* HCl-treated MoO3(010) (alpha phase, bare before treatment, 3.1 molecules adsorbed per nm²), lateral cell area of 1.29 nm²: RPBE//r2SCAN+rVV10 (remark: a rebuilt layer, which a real surface needn't reach; the slab may be too thin) change in vacuum level on surface modification, aligned to the potential in the slab interior -1.08 eV
* amorphous In-Ga-O with In:Ga = 1:1, Ga atom (neighbours O at 1.80, 1.82, 1.85 and 1.93 Å; nearest metal In at 3.00 Å; 3.06 Å from the defect) at interstitial H (charge +1; as a hydroxyl; nearest metals In at 2.5 Å, Ga at 2.5 Å, Ga at 2.7 Å, Ga at 3.1 Å and Ga at 3.1 Å): LAK ΔSCF on r2SCAN geometries (remark: not checked against measurements; a learned potential made the glass; includes a lasting rearrangement of the glass; without the cell's charged background, about 0.2 eV higher per unit of positive charge) Ga 2p binding energy relative to the average for gallium in the defect-free film 0.58 eV
* ScAl (space group #221), Nb impurity, chemical potentials bounded by the elemental phases or spontaneous vacancy formation, competing compounds not considered: PBEsol on r2SCAN geometries (remark: the same calculation in r2SCAN missed its lab check; this route is in doubt) Sc-rich equilibrium activation enthalpy of diffusion via V_Sc, with its most stable site as the zero of energy 4.60 eV, equilibrium Ea for Al-vacancy-assisted diffusion from the ground-state site, Sc-rich 3.48 eV, equilibrium Ea for Sc-vacancy-assisted diffusion from the ground-state site, Al-rich 2.03 eV, Al-rich equilibrium activation enthalpy of diffusion via V_Al, with its most stable site as the zero of energy 4.64 eV
* In2O3:Br (Ia-3, [Br] = 9.5×10²⁰ cm⁻³, 2.08% of O sites), non-SOC calculation, ordered array of neutral impurities, host at its undoped r2SCAN lattice constants: LAK on r2SCAN geometries (remark: not checked against measurements) free-electron count per dopant 1
* alpha-quartz SiO2 (space group #154), Li–Hf defect pair (Li_i–Hf_Si), net charge +1 e: r2SCAN meta-GGA (remark: such values missed their lab check) initial-state Si 2p core-level binding energy shift relative to the pristine crystal for an atom 4.0 Å from the defect center 1.18 eV, initial-state Si 2p core-level binding-energy shift relative to the perfect crystal (single atom 4.1 Å from the defect center, lower value of the 2 inequivalent sites at that distance) 0.92 eV, initial-state Si 2p core-level shift (CLS, binding-energy scale) from pristine bulk for one atom in the shell 4.1 Å from the defect center, higher in value of the shell's 2 site classes 0.98 eV, mean initial-state O 1s binding energy shift of 2 atoms at 5.1 Å from the defect centre, relative to the pristine crystal 0.95 eV
* otherwise H-terminated Si(110), those unreacted Si-H bonds that were held in place (8 per cell) around the step SiH3CH3(g) → SiH3* + CH3* (at two bonded surface atoms (bare Si and bare Si)), lateral cell size 1.3 nm²: finite-field PBEsol (remark: not checked against measurements; the product may have lower forms; each bond is taken as a local mode) total integrated IR intensity of their stretching bands after the step (out-of-plane polarization) 52 km/mol
* an O vacancy near the interface of nitrided SiO2 on 4H-SiC(11-20), 4.6 Å into the amorphous SiO2 from interface 1, at a site bonded to 2 Si: HSE06 hybrid DFT (remark: one site in one model) net spin magnetic moment in charge state +1 1 Bohr magnetons, shortest Si···Si separation across the vacancy, charge state +1 4.02 Å, peak single-atom spin from Hirshfeld population analysis, on Si, in the +1 charge state 0.66 Bohr magnetons
* a shorted capacitor of wurtzite Ga0.67Sc0.33N (0001) between Ni-ended NiAl(001) electrodes, 8 cation planes thick, ordered alloy with zigzag chains of the rarer cation, CsCl-type NiAl strained to fit the film, abrupt single-domain model: r2SCAN+rVV10 (remark: not checked against measurements) out-of-plane E-field in the film (negative if depolarizing) -2.3 MV/cm
* bare rutile TiO2(110), ordered monolayer of the amine C12H27N (R-NH2 → RNH2*, R = dodecyl), molecular coverage 3.49 nm⁻², 2 per periodic cell: optB88-vdW on rev-vdW-DF2 geometries (remark: this kind of calculation missed its lab check; sensitive to the slab's thickness; such changes were mostly too negative) ΔΦ (vacuum level shift, no band bending) -2.14 eV
* amorphous Ga-Zn-O with Ga:Zn = 1:5, O atom (neighbours Ga at 1.86 Å (which has 4 O), Zn at 2.00 Å (4 O), Zn at 2.01 Å (2 O), Zn at 2.31 Å (4 O); 2.87 Å from the defect) at an O vacancy with one H 2.3 Å away (charge -1; as H on metal; the missing O was bonded to 1 Ga and 3 Zn; the metals nearest to the vacant site are Zn at 1.3 Å, Ga at 1.5 Å, Zn at 2.0 Å, Zn at 2.4 Å and Zn at 3.5 Å): r2SCAN ΔSCF (remark: not checked against measurements; a learned potential made the glass; metals trap two of the electrons, and in HSE06 such forms are almost never as stable as charge +1; without the cell's charged background, about 0.2 eV higher per unit of positive charge) O 1s binding energy relative to the average for oxygen in the defect-free film 0.24 eV
* cubic BN (F-43m) with C on 1.56% of the N sites (1.3×10²¹ cm⁻³), periodic array of neutral dopants, at the undoped r2SCAN lattice, site symmetry 3m, no spin-orbit coupling: LAK on r2SCAN geometries (remark: not checked against measurements; another form is close in energy, and other methods may prefer it; other states lie between the host-like edges) computed doped-minus-undoped band gap difference using the host-like band edges -0.058 eV
* polar Pca2₁ ZrO2 containing Er on 6.25% of cation sites together with compensating O-site vacancies on 1.56% of O sites, uniform cation-plane-crossing switching path through Pbcm (oxygen crosses), (111) film, ε_biax = 0%, one quasirandom Zr30Er2O63 cell: DFT (PBEsol) (remark: not checked against measurements) transition-state energy for polarization switching, relative to the initial polar state 138.1 meV per formula unit, end-point energy difference of the switching path (final minus initial) at fixed dopant arrangement 2.2 meV per formula unit, half the switched polarization along c 66.3 μC/cm2
* aqueous Ge(SiH3)3-OH + F⁻ reaction (Ge–O cleavage, SiGe cluster model), 3 additional explicit H₂O, etchant at 1 mol L⁻¹, associative reaction path: PBE0-D3(BJ)/SMD//B3LYP-D4 (remark: this method missed its lab check; in ωB97M-V/SMD it lies below a neighboring minimum, so is no barrier from that side) ΔG(separated reactants → TS2) at 25 °C (H transfer) 69.2 kJ/mol, Gibbs energy of the third activated complex (breaking of the Ge-O bond and transfer of H) minus that of the separated reactants at 25 °C 79.8 kJ/mol
* rocksalt MgO, vacancy–Sc defect pair (V_Mg–Sc_Mg), charge +2, spin 3/2, about C2v symmetry, nucleus: O with 6 Mg at 2.08 to 2.14 Å, 2.93 Å from the atom with the most spin, mean of 4 alike: HSE06 hybrid DFT p-orbital spin population in the atom's PAW sphere 0.029 electrons
* WOF4 adsorbed on (112)-oriented, Si-terminated tetragonal WSi2 after prior adsorption of 14.5 F atoms/nm², simulation cell of 1.24 nm² in the surface plane: rev-vdW-DF2 (remark: the surface itself rearranges; the layer has a lower arrangement that the search missed; may include a further rebuilding of the surface) Bader charge on the adsorbate (net) -0.01 e, Δφ on adsorption -0.07 eV, harmonic ν_max of the adsorbate 1039 cm⁻¹
* clean, dimer-reconstructed Si0.5Ge0.5(100) with buckled dimers in a p(2×2) cell, etch step XeF2(g) → F (on 1 Si) + XeF (on 1 Ge) (XeF2 breaking its Xe-F bond), periodic slab with a lateral area of 1.22 nm²: HSE06-D3(BJ)//r2SCAN+rVV10 (remark: its k-points omit Γ, so the gap may be too wide; one random arrangement of the alloy) computed electronic band gap of the thin slab prior to the step, with surface states included 0.92 eV, pre-reaction highest occupied energy level of the slab with respect to vacuum -5.43 eV, energy of the lowest unoccupied state of the initial slab, referenced to vacuum -4.51 eV, computed E_gap (thin slab, incl. surface states, products adsorbed) 1.06 eV
* Au (space group Fm-3m), Cl migration by the interstitial mechanism: r2SCAN+rVV10 on rescaled r2SCAN geometries (remark: not checked against measurements; the small cell strains the interstitial, raising its energy; the small cell strains the saddle, raising its energy; the barrier differs much at the rougher settings that chose the path) migration energy for three-dimensional diffusion excluding zero-point energy 0.37 eV, activation energy for three-dimensional migration including r2SCAN zero-point energy 0.35 eV
* the reaction Ti(N(CH3)2)4* → Ti(N(CH3)2)3* + N(CH3)2* on Si-terminated C54-TiSi2(111) precovered with 8.8 Si per nm², 1.82 nm² cell: harmonic transition-state theory on rev-vdW-DF2 (remark: this method missed its lab check on clean surfaces' barriers; the barrier may be far too high, as the path may not begin at the reactant's lowest pose; the search may have missed a lower arrangement of the layer) log10 k_fwd (s⁻¹) at 200 °C 6.0, log10 of the reaction probability per gas-surface collision at 300 °C -0.2
* Si2N2O, Si PKA, sinoite-type, c < b < a setting, N_3O_1 site, 200-atom supercell, 0 K, PKA direction ~3° from [010], 31° from a nearest-neighbour bond direction, impact parameter 0.9 Å to the N atom 1.5 Å ahead, one run with a 51.4 eV PKA: HSE06 on r2SCAN geometries (remark: not checked against measurements) max. PE over trajectory frames (perfect lattice taken as zero) 39.54 eV
* a single V adatom on monolayer WS2: transition-state theory on HSE06//r2SCAN+rVV10 with r2SCAN+rVV10's prefactor (remark: the same calculation in r2SCAN+rVV10 missed its lab check on barriers) single-path hopping rate in the most favorable direction at 25 °C 870000 s⁻¹, single-path hopping rate in the most favorable direction at 100 °C 2.3e+07 s⁻¹, single-path hopping rate in the most favorable direction at 250 °C 9.5e+08 s⁻¹, single-path hopping rate in the most favorable direction at 400 °C 7.5e+09 s⁻¹
* PtAl2 (space group #225), Re dopant on a Pt site (Re_Pt): RPBE on r2SCAN geometries (remark: not checked against measurements) solution energy of Re relative to bulk Re and bulk Pt 3.37 eV
* zinc at the coincidence-lattice interface between Cu(111) and the N-terminated (000-1) face of wurtzite-structure AlN, area per solute 0.72 nm², supercell with 13:9 surface cells, rotation angle 13.9°, in-plane strains in AlN of -2.2% and -2.2%: RPBE (remark: the same calculation in r2SCAN missed its lab check; an idealized interface, with no sites tried inside the AlN; the cell's two interfaces act on each other across the thin layer; the conductor would break within itself first; the fracture surfaces are metastable; includes a transfer of charge that parted faces wouldn't have) Rice-Wang strengthening energy per solute atom (positive = strengthening, negative = embrittling), solute remaining on the AlN surface -1.32 eV
* non-crystalline Ga2O3, Ga atom (with a share of the trapped electrons; neighbours O at 1.85, 1.90 and 1.93 Å; nearest metal Ga at 2.47 Å; 3.62 Å from the defect) at interstitial H (charge -1; as a hydroxyl; nearest metals Ga at 2.4 Å, Ga at 2.4 Å, Ga at 2.6 Å, Ga at 2.6 Å and Ga at 2.6 Å): r2SCAN ΔSCF (remark: not checked against measurements; a learned potential made the glass; metals trap two of the electrons; includes a lasting rearrangement of the glass; without the cell's charged background, about 0.2 eV higher per unit of positive charge) Ga 2p binding energy relative to the average for gallium in the defect-free film -0.82 eV
* hexagonal La2O3 (space group P-3m1), Sn on La's site, net spin 0 μB at charge +1 and 1 μB at charge 0, in a metastable form at charge 0: r2SCAN meta-GGA (remark: one charge is never the lowest (negative U)) configuration coordinate displacement ΔQ for the +1/0 transition 6.74 amu^½ Å, maximum atomic displacement between charge states +1 and 0 0.67 Å